CdHfN$_2$ in R-3m by AM05 -> theoretical lowest direct band-gap energy E$_{dir}$ 2.216 eV
InAlB2P4 in Pmm2 by GW (G0W0@HSE06) -> theoretical lowest direct band-gap energy E$_{dir}$ 1.372 eV
CaPbTe$_2$ in R-3m by GW (G0W0@PBE) -> theoretical lowest direct band-gap energy E$_{dir}$ 2.097 eV
Al$_2$S$_2$IBr in Cm, +3.6% [010]/[100] shear strain by MGGAC -> theoretical lowest direct band-gap energy E$_{dir}$ 2.883 eV
Zn4AsPN6 in Cm, +2% biaxial strain in the (010) plane, other dimensions held by DFT-PBEsol -> theoretical lowest direct band-gap energy E$_{dir}$ 2.078 eV
SrGeCl6 in Fm-3m by DFT-HSE06 -> theoretical lowest direct band-gap energy E$_{dir}$ 2.997 eV, polycrystalline shear modulus in the Voigt-Reuss-Hill approximation 8.47 GPa, Hill-averaged Young's modulus 22.76 GPa, elastic tensor component C$_{11}$ 59.99 GPa, elastic tensor component C$_{12}$ 6.27 GPa, elastic tensor component C$_{44}$ 2.88 GPa
In4AsPSb2 in Cm by r2SCAN0 -> theoretical lowest direct band-gap energy E$_{dir}$ 1.235 eV
MgLa$_2$O$_4$ in Imma, in the unit cell of MgY$_2$O$_4$ by r2SCAN+D3(BJ)-ATM -> theoretical lowest direct band-gap energy E$_{dir}$ 2.697 eV
MgPb$_2$SnS$_4$ in C2/m, in the unit cell of MgPb$_2$SnSe$_4$ by HISS+SOC -> theoretical lowest direct band-gap energy E$_{dir}$ 1.400 eV
In$_6$GaP$_7$ in R3m by DFT-HSE06 -> theoretical lowest direct band-gap energy E$_{dir}$ 1.267 eV
MgHgO$_2$ in R-3m, under 16 GPa by DFT-HSE06 -> theoretical lowest direct band-gap energy E$_{dir}$ 3.426 eV
Pb$_3$ZnSe$_2$Te$_2$ in R-3m, in the unit cell of Pb$_3$CdSe$_2$Te$_2$ by DFT-PBEsol (remark: doubtful: the gap is so narrow that the bands may be crossed or inverted) -> theoretical lowest direct band-gap energy E$_{dir}$ 0.360 eV